Computed values

## tetragonal CaSrF4 [P4/mmm]
DFT (PBEsol) results
volume: 14.6 Å³/atom

## L12 Cu3Pt, (111)-oriented surface, 4.3 Å thick
DFT (PBE) results
work function: 5.08 eV

## orthorhombic RuZrP, (010)-oriented surface, 5.8 Å thick
DFT (PBEsol) results
surface energy: 2.58 J/m2

## trigonal VTiZrN3 [P3m1], neutral N monovacancy (next to 3 Ti and 3 V), relative to the pure elements, supercell of 24 atoms
DFT-LDA results
remark: doubtful: it includes the strain energy of another functional's geometry
defect formation energy: 2.98 eV

## monoclinic NbYO4 [P2_1], (100)-oriented surface, 15.3 Å thick
vdW-DF-C09 results
remark: doubtful: it includes the strain energy of another functional's geometry
surface energy: 1.38 J/m2

## orthorhombic Ti2SiGe [Pmmm], neutral Ge monovacancy, relative to the pure elements, supercell of 32 atoms
DFT (PBEsol) results
defect formation energy: 2.30 eV

## epsilon-TaN [P-62m], (10-10)-oriented surface, 15.1 Å thick
DFT (PBEsol) results
work function: 3.91 eV
experiment: TaN (phase not stated): work function 4.3 eV (film, approximate, gate metal)

## hexagonal MoW3S8 [P-6m2], Sc at the W position (site 2 of 2), sublattice concentration 1/12
PBE+D3(BJ) results
lattice constant a: 3.176 Å
lattice constant c: 24.07 Å
mean distance from the doped site to its 6 nearest neighbours: 2.467 Å
change in volume per atom: 0.711 %

## orthorhombic GaFe2N3 [Imm2]
RPBE results
density of states within about 0.2 eV of the Fermi level: 0.556 states/eV per atom

## K2PtSi2 [P-3m1]
SCAN results
remark: doubtful: it includes the strain energy of another functional's geometry
energy of formation: -0.06 eV/atom

## NiCuAl [Cm], (010) surface, 6.8 Å film
EAM (force field) results
surface energy: 1.58 J/m2

## tetragonal SnSi11 [P-4m2]
DFT (PBEsol) results
lattice constant a: 3.906 Å
lattice constant c: 16.59 Å

## GaS, Pb at the Ga position in a sheet, sublattice concentration 1/18
r2SCAN meta-GGA results
remark: doubtful
ionization energy: 4.81 eV

## GaAl [Pm], neutral Ga vacancy (next to 5 Al and 7 Ga), 32-atom cell
DFT (PBE) results
density of states within about 0.4 eV of the Fermi level: 0.367 states/eV per atom

## Sc5InN6 [C2/m], (100) surface, 4.8 Å film
RPBE results
remark: doubtful: it includes the strain energy of another functional's geometry
surface energy: 2.83 J/m2

## rhombohedral AlGaPSb [R3m], (11-20)-oriented surface, 8.3 Å thick
rSCAN results
computed band gap: 1.22 eV